Relaxed structures from a DFT study of these cases:
- an O vacancy with added F near the interface of orthorhombic Hf0.5Zr0.5O2(100) on amorphous SiO2
- an O vacancy near the interface of orthorhombic Hf0.5Zr0.5O2(100) on amorphous SiO2

They can include metastable forms and reference structures, such as a clean host or a free molecule. Learned potentials proposed many of the starting structures, and made any amorphous part.

A periodic cell (FHf25O173Si37Zr25, net moment 1 μB), relaxed in r2SCAN:
261
Lattice="11.3069 0 0 0.0483 11.343 0 0 0 25.8547" pbc="T T T"
O 2.889 6.049 0.033
O 9.717 8.001 0.025
O 11.23 10.259 0.098
O 6.736 1.107 0.183
O 0.415 6.831 0.233
O 4.994 7.683 0.223
O 9.322 1.909 0.296
O 7.308 8.874 0.257
O 4.874 4.137 0.385
O 2.494 10.968 0.394
Zr 9.141 4.16 0.95
Zr 2.428 1.873 0.954
Hf 1.145 5.045 0.968
Hf 3.602 9.336 1.058
Zr 11.311 8.582 1.24
Zr 4.634 5.873 1.25
Zr 6.843 10.721 1.28
Hf 5.908 2.81 1.364
Hf 8.231 7.407 1.393
Hf 10.471 0.617 1.454
O 4.254 1.621 1.785
O 10.947 3.739 1.829
O 6.597 6.194 1.833
O 1.91 8.472 1.844
O 8.803 10.767 1.754
O 7.686 3.339 2.43
O 5.317 10.1 2.393
O 0.942 1.096 2.475
O 2.03 3.404 2.455
O 3.12 5.59 2.55
O 8.899 5.625 2.577
O 4.188 7.904 2.65
O 9.888 7.943 2.576
O 6.482 1.039 2.75
O 11.034 10.245 2.714
O 0.672 6.215 2.89
O 5.269 4.076 2.987
O 7.479 8.69 2.964
O 9.793 1.649 3.109
O 3.02 10.733 3.051
Zr 4.599 0.529 3.635
Zr 0.259 2.864 3.622
Zr 7.061 5.133 3.644
Zr 2.438 7.359 3.61
Zr 9.266 9.711 3.742
Hf 7.948 1.832 4.022
Hf 3.419 4.099 3.986
Hf 10.298 6.324 4.026
Hf 5.657 8.606 3.967
Hf 1.262 10.901 3.999
O 3.497 2.012 4.456
O 10.339 4.264 4.511
O 5.825 6.547 4.457
O 1.243 8.803 4.482
O 8.09 11.118 4.529
O 5.071 10.352 5.042
O 0.507 1.298 5.056
O 7.293 3.571 5.052
O 2.762 5.824 5.064
O 9.573 8.106 5.073
O 1.677 3.572 5.223
O 8.47 5.844 5.218
O 6.179 1.31 5.327
O 3.943 8.095 5.258
O 10.722 10.394 5.29
O 4.677 4.263 5.699
O 0.194 6.535 5.709
O 6.967 8.821 5.68
O 2.475 11.093 5.731
O 9.169 2.022 5.76
Zr 2.311 1.823 6.298
Zr 9.109 4.091 6.304
Zr 4.575 6.35 6.275
Zr 0.083 8.645 6.286
Zr 6.853 10.91 6.305
Hf 10.373 0.645 6.634
Hf 1.361 5.139 6.648
Hf 8.123 7.437 6.602
Hf 3.655 9.687 6.628
Hf 5.847 2.889 6.656
O 6.431 6.236 7.1
O 1.938 8.541 7.113
O 4.141 1.736 7.176
O 10.95 3.973 7.162
O 8.69 10.83 7.172
O 0.84 1.146 7.646
O 7.619 3.44 7.709
O 3.131 5.68 7.655
O 9.901 7.96 7.659
O 5.416 10.229 7.684
O 8.783 5.698 7.849
O 11.051 10.228 7.848
O 1.999 3.409 7.926
O 4.288 7.985 7.876
O 6.519 1.167 7.965
O 0.747 6.257 8.344
O 7.52 8.552 8.347
O 9.758 1.755 8.426
O 5.229 3.972 8.409
O 3.057 10.798 8.378
Zr 6.939 5.223 8.91
Zr 2.511 7.418 8.87
Zr 9.228 9.741 8.904
Zr 4.725 0.634 8.986
Zr 0.193 2.89 8.972
Hf 10.212 6.437 9.192
Hf 1.22 10.864 9.19
Hf 7.922 1.916 9.328
Hf 5.708 8.706 9.308
Hf 3.429 3.984 9.375
O 1.209 8.758 9.636
O 5.695 6.616 9.685
O 10.294 4.367 9.819
O 3.489 1.942 9.928
O 8.224 11.253 9.927
O 0.537 1.235 10.199
O 2.754 5.816 10.25
O 9.622 8.165 10.282
O 5.116 10.441 10.323
O 7.295 3.692 10.384
O 8.416 5.99 10.418
O 10.704 10.386 10.386
O 6.173 1.442 10.627
O 1.571 3.571 10.604
O 3.89 8.2 10.577
O 0.059 6.584 11.011
O 7.033 8.919 10.975
O 4.692 4.297 11.053
O 2.211 10.752 11.097
O 9.13 2.184 11.153
Zr 0.219 8.696 11.447
Zr 9.02 4.264 11.48
Zr 4.484 6.395 11.456
Zr 2.144 1.548 11.63
Hf 10.072 0.461 11.691
Zr 6.796 10.946 11.673
Hf 1.241 5.251 11.799
Hf 8.286 7.555 11.87
Hf 5.876 2.988 12.085
O 6.436 6.389 12.147
Hf 3.43 9.574 12.239
O 1.873 8.291 12.399
O 10.876 4 12.458
O 8.553 11.018 12.566
O 0.149 1.493 12.848
O 3.018 5.734 12.817
O 3.488 0.722 12.98
O 8.795 5.776 13.02
O 10.006 8.145 12.976
O 11.076 10.334 12.97
O 6.103 1.204 13.142
O 5.295 10.277 13.112
O 7.428 3.773 13.193
O 4.641 7.688 13.211
O 1.871 3.219 13.352
Si 0.236 2.955 13.473
O 4.516 3.304 13.574
Si 6.14 7.217 13.577
O 7.353 8.242 13.593
Si 4.852 0.377 13.801
O 0.803 5.781 13.779
Si 10.339 9.345 13.998
Si 7.788 5.096 14.125
Si 2.296 5.985 14.293
O 2.921 9.816 14.252
Si 3.174 3.4 14.416
O 6.48 5.974 14.61
F 10.945 3.035 14.907
O 0.375 9.027 15.057
O 9.236 9.646 15.143
O 2.916 4.788 15.193
O 2.563 7.298 15.167
Si 2.156 8.826 15.185
O 4.817 0.538 15.435
O 2.914 2.23 15.5
O 8.634 4.835 15.48
O 0.55 0.069 16.266
O 9.362 7.27 16.255
Si 4.163 1.709 16.374
O 5.166 2.997 16.504
Si 9.38 5.689 16.639
Si 9.083 8.836 16.562
Si 0.449 9.841 16.598
O 1.944 9.25 16.776
O 9.747 1.368 16.86
O 10.839 5.038 16.912
Si 0.01 1.223 17.265
O 0.708 2.68 17.289
O 7.596 2.881 17.355
O 7.69 9.118 17.352
O 10.421 9.396 17.388
Si 6.13 3.439 17.721
O 3.704 1.339 17.897
Si 8.84 2.104 17.984
Si 11.187 3.889 18.014
O 6.18 5.029 18.039
O 8.698 5.556 18.085
O 0.199 0.626 18.747
O 9.862 3.173 18.667
Si 6.974 8.86 18.832
Si 7.353 5.741 18.932
O 8.307 0.947 18.955
O 5.607 2.687 19.05
O 0.733 4.508 19.208
O 7.216 7.315 19.152
O 5.381 9.039 19.174
Si 4.267 1.838 19.36
O 1.34 7.051 19.601
O 0.926 9.672 19.686
O 7.695 9.872 19.843
Si 0.195 11.057 20.062
O 4.702 0.539 20.187
Si 8.485 11.232 20.16
Si 1.212 5.581 20.286
O 3.296 2.699 20.354
O 7.479 5.038 20.37
Si 1.555 8.409 20.464
O 9.985 10.776 20.467
O 3.131 8.71 20.607
Si 4.734 8.805 20.673
O 2.659 5.171 20.85
O 5.084 4.376 21.189
O 0.852 0.488 21.261
O 7.857 0.639 21.433
Si 3.555 3.958 21.392
O 5.335 7.466 21.355
O 0.21 5.693 21.558
Si 6.603 4.585 21.653
O 5.138 9.965 21.739
Si 4.666 0.173 21.769
O 0.762 8.213 21.879
O 7.239 3.193 22.149
O 3.202 0.376 22.35
Si 7.182 1.623 22.483
Si 1.654 0.663 22.631
O 5.652 1.121 22.634
Si 0.399 6.837 22.709
O 6.57 5.724 22.811
Si 5.571 7.007 22.896
O 3.32 3.731 22.987
O 1.39 2.149 23.204
O 1.669 6.534 23.638
O 4.177 6.7 23.631
O 10.397 6.826 23.649
O 1.226 10.913 23.731
O 8.071 1.438 23.82
O 6.282 8.193 23.763
Si 2.516 2.899 24.139
Si 2.881 7.048 24.584
O 3.34 1.791 24.959
O 2.776 8.566 25.12
Si 10.225 6.479 25.247
Si 5.937 8.699 25.245
Si 7.936 1.943 25.319
Si 1.162 11.101 25.315
O 1.881 3.629 25.496
O 10.719 4.846 25.526
O 5.266 10.133 25.607
O 7.449 3.448 25.655
O 0.601 1.232 25.805
O 8.663 5.927 25.795

A periodic cell (FHf25O173Si37Zr25, charge +1), relaxed in r2SCAN:
261
Lattice="11.3069 0 0 0.0483 11.343 0 0 0 25.8547" pbc="T T T"
O 11.178 10.281 0.028
O 6.728 1.075 0.133
O 2.869 6.015 0.149
O 4.942 7.658 0.23
O 9.305 1.887 0.276
O 0.34 6.789 0.301
O 7.262 8.851 0.257
O 4.877 4.127 0.383
O 2.437 10.925 0.367
Zr 9.106 4.129 0.931
Hf 1.089 4.979 0.924
Zr 2.414 1.849 0.95
Hf 3.553 9.306 1.044
Zr 11.286 8.615 1.183
Hf 5.91 2.785 1.336
Zr 4.638 5.842 1.289
Zr 6.826 10.709 1.26
Hf 10.46 0.619 1.431
Hf 8.225 7.407 1.394
O 8.792 10.749 1.734
O 4.247 1.61 1.771
O 10.912 3.701 1.816
O 6.589 6.206 1.847
O 1.857 8.457 1.865
O 7.679 3.337 2.41
O 2.021 3.427 2.431
O 5.311 10.105 2.395
O 0.928 1.106 2.463
O 8.891 5.621 2.577
O 9.903 7.942 2.553
O 6.483 1.041 2.722
O 3.197 5.603 2.658
O 4.151 7.937 2.659
O 11.034 10.248 2.684
O 0.691 6.146 2.929
O 5.277 4.045 2.989
O 7.475 8.682 2.966
O 3.002 10.748 3.039
O 9.781 1.635 3.103
Zr 4.596 0.533 3.611
Zr 0.254 2.872 3.609
Zr 7.048 5.135 3.638
Zr 2.409 7.348 3.608
Zr 9.256 9.717 3.713
Hf 7.942 1.832 4.003
Hf 3.419 4.098 4.012
Hf 10.296 6.321 4.006
Hf 5.638 8.611 3.956
Hf 1.249 10.903 3.983
O 3.477 2.004 4.459
O 10.32 4.257 4.508
O 5.808 6.548 4.463
O 1.235 8.812 4.497
O 8.069 11.12 4.507
O 0.496 1.307 5.048
O 5.047 10.36 5.03
O 7.287 3.574 5.05
O 2.74 5.837 5.122
O 9.561 8.113 5.051
O 1.668 3.582 5.232
O 8.453 5.852 5.215
O 6.153 1.321 5.307
O 3.937 8.106 5.277
O 10.706 10.404 5.27
O 4.671 4.275 5.715
O 0.167 6.539 5.724
O 6.945 8.835 5.674
O 2.449 11.101 5.741
O 9.152 2.03 5.758
Zr 2.297 1.828 6.286
Zr 9.1 4.105 6.284
Zr 4.557 6.366 6.278
Zr 0.063 8.658 6.268
Zr 6.835 10.917 6.277
Hf 10.361 0.651 6.606
Hf 5.855 2.894 6.644
Hf 8.108 7.454 6.578
Hf 3.636 9.703 6.62
Hf 1.359 5.162 6.656
O 6.41 6.258 7.116
O 1.918 8.561 7.128
O 8.676 10.843 7.132
O 4.115 1.772 7.2
O 10.946 3.987 7.163
O 9.871 7.992 7.633
O 0.82 1.165 7.653
O 7.617 3.459 7.712
O 3.137 5.685 7.702
O 5.385 10.262 7.664
O 8.774 5.718 7.834
O 11.032 10.254 7.846
O 6.501 1.195 7.931
O 1.99 3.42 7.946
O 4.258 8.016 7.907
O 7.487 8.564 8.341
O 9.762 1.755 8.424
O 5.241 3.969 8.434
O 0.746 6.305 8.36
O 3.032 10.833 8.412
Zr 0.167 2.912 8.945
Zr 6.93 5.261 8.902
Zr 2.481 7.484 8.884
Zr 9.178 9.793 8.891
Zr 4.735 0.653 8.964
Hf 10.183 6.497 9.156
Hf 1.181 10.899 9.174
Hf 7.915 1.927 9.306
Hf 3.44 4.047 9.339
Hf 5.688 8.724 9.316
O 5.656 6.617 9.726
O 1.185 8.838 9.651
O 10.345 4.43 9.797
O 8.077 11.242 9.82
O 3.497 1.964 10.036
O 0.59 1.276 10.245
O 9.595 8.218 10.235
O 2.738 5.849 10.25
O 5.14 10.485 10.265
O 7.302 3.732 10.389
O 8.409 6.02 10.388
O 10.644 10.508 10.405
O 6.174 1.493 10.598
O 1.609 3.592 10.593
O 3.882 8.228 10.657
O 11.304 6.645 11.021
O 6.995 8.934 10.982
O 9.169 2.224 11.087
O 4.633 4.289 11.112
O 2.161 10.846 11.208
Zr 9.049 4.307 11.447
Zr 0.115 8.789 11.44
Zr 4.455 6.406 11.509
Zr 2.197 1.563 11.607
Hf 1.219 5.294 11.648
Zr 6.795 10.969 11.638
Hf 10.187 0.597 11.788
Hf 8.231 7.578 11.851
Hf 5.99 3.026 12.058
O 6.405 6.333 12.178
O 1.76 8.3 12.337
O 10.905 4.043 12.363
Hf 3.322 9.542 12.377
O 8.557 11.193 12.473
O 0.315 1.756 12.846
O 2.767 5.894 12.834
O 9.873 8.301 12.865
O 3.497 0.804 13.01
O 8.846 5.821 12.988
O 11.026 10.446 13.039
O 6.125 1.204 13.088
O 5.236 10.285 13.109
O 2.174 3.189 13.235
O 7.574 3.769 13.197
O 4.613 7.583 13.319
Si 0.515 3.311 13.483
O 4.744 3.322 13.614
Si 6.14 7.15 13.629
O 7.306 8.223 13.583
Si 4.879 0.406 13.787
Si 10.3 9.37 14.026
O 0.819 5.026 14.058
Si 7.908 5.108 14.134
O 2.753 9.669 14.306
Si 3.386 3.405 14.401
Si 2.223 5.852 14.4
O 6.576 5.926 14.647
O 0.217 8.736 14.854
F 11.225 2.8 14.99
O 9.149 9.658 15.126
O 3.188 4.816 15.158
O 2.187 7.2 15.237
Si 1.792 8.785 15.229
O 4.859 0.587 15.419
O 2.963 2.274 15.489
O 8.825 4.918 15.458
O 0.46 0.261 15.972
Si 11.216 1.7 16.346
Si 4.196 1.726 16.394
O 9.488 7.347 16.418
O 9.636 1.652 16.543
O 5.146 3.051 16.551
Si 9.163 8.941 16.597
Si 9.447 5.757 16.716
O 1.725 9.416 16.756
O 10.87 5.03 17.059
Si 0.529 10.42 17.164
O 0.689 2.679 17.327
O 7.577 3.023 17.344
O 7.746 9.136 17.395
O 10.396 9.688 17.374
Si 6.104 3.507 17.773
O 3.734 1.32 17.898
Si 8.801 2.148 17.86
Si 11.167 3.847 18.139
O 8.667 5.525 18.094
O 6.137 5.084 18.156
O 0.699 0.028 18.468
O 8.284 0.85 18.635
O 9.847 3.068 18.698
Si 7.082 8.889 18.884
Si 7.37 5.772 19
O 5.641 2.655 19.063
O 7.33 7.348 19.25
O 5.482 9.046 19.207
Si 4.306 1.792 19.37
O 0.747 4.339 19.351
O 1.374 6.894 19.696
O 7.835 9.916 19.881
Si 8.503 0.007 20
O 0.664 9.37 19.956
Si 0.347 10.935 19.99
O 4.731 0.478 20.176
O 10.107 11.157 20.269
O 3.349 2.641 20.383
O 7.525 5.052 20.429
Si 1.233 5.443 20.399
O 3.139 8.734 20.486
Si 1.604 8.239 20.573
Si 4.747 8.78 20.652
O 2.687 5.08 20.956
O 1.093 0.42 21.102
O 7.939 0.882 21.206
O 5.138 4.336 21.184
Si 3.63 3.881 21.435
O 5.254 7.414 21.36
Si 6.632 4.601 21.701
O 0.214 5.542 21.654
O 5.153 9.911 21.745
Si 4.731 0.129 21.765
O 1.032 7.986 22.072
O 7.274 3.242 22.264
O 3.303 0.363 22.419
Si 7.264 1.647 22.427
Si 1.734 0.639 22.561
O 5.768 1.061 22.579
Si 0.452 6.653 22.82
O 6.534 5.738 22.851
Si 5.503 6.99 22.91
O 3.444 3.646 23.032
O 1.444 2.132 23.12
O 4.115 6.661 23.655
O 10.399 6.785 23.671
O 1.214 10.93 23.665
O 8.129 1.373 23.771
O 1.629 6.243 23.83
O 6.206 8.19 23.763
Si 2.54 2.848 24.125
Si 2.843 6.952 24.654
O 3.32 1.728 24.972
O 2.678 8.484 25.141
Si 7.935 1.903 25.265
Si 10.187 6.455 25.261
Si 5.885 8.677 25.253
Si 1.13 11.11 25.255
O 1.879 3.594 25.463
O 10.684 4.805 25.505
O 7.442 3.408 25.611
O 5.209 10.107 25.615
O 0.589 1.238 25.779
O 8.638 5.909 25.808
O 9.68 7.998 25.852

A periodic cell (FHf25O173Si37Zr25, charge +1), relaxed in HSE06:
261
Lattice="11.3069 0 0 0.0483 11.343 0 0 0 25.8547" pbc="T T T"
O 9.701 7.983 0.029
O 2.883 6.016 0.093
O 11.214 10.249 0.052
O 6.737 1.085 0.214
O 4.976 7.66 0.246
O 9.315 1.912 0.313
O 0.383 6.804 0.278
O 7.289 8.859 0.279
O 2.455 10.938 0.349
O 4.884 4.138 0.416
Zr 2.408 1.838 0.945
Zr 9.125 4.142 0.97
Hf 1.117 5.003 0.963
Hf 3.574 9.321 1.061
Zr 11.299 8.589 1.215
Zr 4.638 5.856 1.285
Zr 6.836 10.697 1.297
Hf 10.463 0.604 1.446
Hf 5.902 2.797 1.387
Hf 8.228 7.395 1.411
O 4.23 1.62 1.786
O 8.791 10.762 1.767
O 10.923 3.739 1.853
O 6.586 6.2 1.875
O 1.877 8.467 1.867
O 7.684 3.334 2.448
O 2.015 3.398 2.449
O 5.311 10.092 2.404
O 0.93 1.093 2.455
O 3.161 5.585 2.61
O 8.884 5.617 2.598
O 9.899 7.937 2.57
O 4.158 7.914 2.667
O 11.029 10.233 2.698
O 6.462 1.03 2.769
O 0.692 6.186 2.918
O 5.28 4.063 3.012
O 7.485 8.7 2.97
O 3.009 10.749 3.024
O 9.797 1.642 3.11
Zr 4.582 0.513 3.623
Zr 0.252 2.852 3.619
Zr 2.421 7.337 3.611
Zr 7.053 5.122 3.66
Zr 9.264 9.699 3.732
Hf 7.948 1.819 4.031
Hf 3.419 4.086 4.008
Hf 10.302 6.309 4.026
Hf 5.649 8.595 3.97
Hf 1.256 10.886 3.988
O 3.514 2.002 4.477
O 10.356 4.256 4.533
O 5.835 6.543 4.483
O 1.261 8.802 4.504
O 8.112 11.112 4.543
O 0.517 1.286 5.037
O 5.071 10.35 5.03
O 7.301 3.566 5.066
O 2.76 5.821 5.098
O 9.577 8.099 5.065
O 1.685 3.554 5.242
O 8.477 5.83 5.23
O 3.955 8.084 5.276
O 10.724 10.38 5.282
O 6.2 1.299 5.358
O 4.687 4.271 5.713
O 0.198 6.543 5.715
O 6.974 8.831 5.676
O 2.488 11.101 5.716
O 9.183 2.035 5.76
Zr 2.308 1.803 6.289
Zr 9.109 4.086 6.303
Zr 4.574 6.343 6.281
Zr 0.079 8.633 6.275
Zr 6.857 10.892 6.294
Hf 10.367 0.636 6.617
Hf 8.121 7.432 6.597
Hf 3.65 9.682 6.619
Hf 5.852 2.886 6.666
Hf 1.359 5.138 6.657
O 6.423 6.253 7.122
O 1.921 8.575 7.141
O 4.125 1.766 7.212
O 10.943 3.995 7.187
O 8.678 10.854 7.193
O 0.825 1.143 7.615
O 7.621 3.444 7.719
O 3.136 5.672 7.681
O 9.892 7.967 7.652
O 5.402 10.245 7.657
O 11.037 10.225 7.838
O 8.772 5.699 7.853
O 4.266 7.993 7.887
O 6.513 1.168 7.991
O 1.979 3.405 7.96
O 0.754 6.288 8.341
O 7.522 8.585 8.334
O 9.775 1.771 8.43
O 5.239 3.979 8.424
O 3.064 10.836 8.382
Zr 6.938 5.228 8.911
Zr 2.497 7.435 8.878
Zr 9.226 9.745 8.89
Zr 4.737 0.64 8.966
Zr 0.173 2.888 8.96
Hf 10.208 6.433 9.186
Hf 1.216 10.839 9.159
Hf 7.929 1.927 9.344
Hf 5.71 8.707 9.294
Hf 3.426 4.036 9.356
O 5.702 6.619 9.694
O 1.231 8.785 9.672
O 10.331 4.372 9.845
O 3.535 1.964 10.037
O 8.299 11.281 9.983
O 0.627 1.228 10.151
O 5.174 10.468 10.248
O 2.738 5.828 10.252
O 9.609 8.17 10.257
O 7.306 3.708 10.398
O 8.419 5.984 10.413
O 10.716 10.391 10.374
O 6.198 1.454 10.63
O 3.89 8.207 10.58
O 1.613 3.542 10.665
O 4.672 4.313 11.05
O 0.031 6.579 11.009
O 7.029 8.952 10.964
O 9.16 2.216 11.145
O 2.259 10.849 11.139
Zr 4.471 6.404 11.449
Zr 0.138 8.684 11.445
Zr 2.168 1.549 11.543
Zr 9.03 4.28 11.486
Hf 9.978 0.422 11.682
Zr 6.748 10.961 11.675
Hf 1.226 5.27 11.837
Hf 8.254 7.565 11.861
Hf 5.893 3.027 12.086
O 6.401 6.394 12.156
Hf 3.359 9.502 12.307
O 1.803 8.274 12.356
O 10.853 4.003 12.521
O 8.461 11.109 12.604
O 0.213 1.487 12.707
O 3.001 5.799 12.821
O 9.947 8.156 12.936
O 3.446 0.949 12.995
O 8.776 5.794 13.006
O 10.981 10.324 12.95
O 6.068 1.252 13.13
O 5.176 10.371 13.07
O 7.433 3.799 13.199
O 4.621 7.726 13.193
O 1.869 3.239 13.333
Si 0.254 2.902 13.437
O 4.511 3.38 13.556
Si 6.114 7.239 13.575
O 7.307 8.277 13.56
Si 4.789 0.473 13.779
O 0.804 5.818 13.783
Si 10.368 9.287 14.036
Si 7.784 5.13 14.125
O 2.792 9.839 14.238
Si 2.287 6.074 14.312
Si 3.171 3.467 14.402
O 6.479 6.009 14.612
F 10.999 2.835 14.894
O 0.34 8.859 14.958
O 9.22 9.582 15.145
O 2.909 4.853 15.176
O 2.538 7.383 15.196
Si 1.966 8.885 15.198
O 4.774 0.604 15.411
O 2.901 2.324 15.517
O 8.639 4.873 15.474
O 0.412 0.113 15.994
O 9.435 7.248 16.348
Si 4.152 1.773 16.369
O 5.162 3.049 16.51
Si 9.148 8.824 16.581
Si 9.385 5.668 16.673
O 1.888 9.396 16.794
O 9.685 1.34 16.938
O 10.806 4.927 16.958
Si 0.508 10.164 17.029
Si 11.277 1.235 17.06
O 7.593 2.953 17.346
O 0.675 2.61 17.419
O 7.752 9.087 17.391
O 10.433 9.439 17.416
Si 6.117 3.49 17.729
O 3.704 1.369 17.886
Si 8.757 2.112 18.026
Si 11.129 3.837 18.109
O 6.173 5.068 18.088
O 8.697 5.504 18.113
O 0.461 0.095 18.32
O 9.827 3.088 18.765
O 8.1 0.976 18.936
Si 7.055 8.841 18.867
O 5.609 2.703 19.04
Si 7.374 5.737 18.979
O 7.307 7.308 19.23
O 5.46 9.01 19.2
O 0.692 4.428 19.291
Si 4.289 1.833 19.35
O 1.355 6.949 19.651
O 0.858 9.503 19.756
O 7.79 9.857 19.881
Si 0.29 10.972 19.955
Si 8.472 11.282 20.121
O 4.724 0.519 20.154
O 10.05 11.039 20.212
O 3.322 2.661 20.37
O 7.49 5.014 20.406
Si 1.21 5.496 20.353
Si 1.599 8.289 20.517
O 3.157 8.675 20.55
Si 4.763 8.765 20.669
O 2.663 5.1 20.888
O 0.982 0.485 21.072
O 5.103 4.335 21.223
Si 3.582 3.905 21.421
O 5.32 7.432 21.388
O 7.969 0.638 21.467
O 0.217 5.617 21.623
Si 4.685 0.149 21.735
Si 6.618 4.562 21.688
O 5.136 9.94 21.723
O 0.855 8.114 21.95
O 7.264 3.172 22.178
O 3.225 0.358 22.328
Si 1.671 0.657 22.543
Si 7.219 1.6 22.493
O 5.695 1.078 22.585
O 6.566 5.702 22.84
Si 0.423 6.755 22.772
Si 5.56 6.977 22.928
O 3.343 3.675 23.009
O 1.387 2.137 23.119
O 1.668 6.429 23.718
O 4.17 6.663 23.666
O 10.403 6.794 23.68
O 1.184 10.941 23.653
O 6.26 8.171 23.789
O 8.064 1.41 23.852
Si 2.485 2.858 24.125
Si 2.883 6.995 24.632
O 3.28 1.736 24.947
O 2.753 8.518 25.141
Si 7.926 1.927 25.345
Si 10.211 6.455 25.276
Si 5.919 8.677 25.27
Si 1.135 11.101 25.255
O 1.858 3.591 25.482
O 10.699 4.821 25.545
O 5.25 10.107 25.633
O 7.439 3.428 25.683
O 0.58 1.219 25.782
O 8.659 5.905 25.831
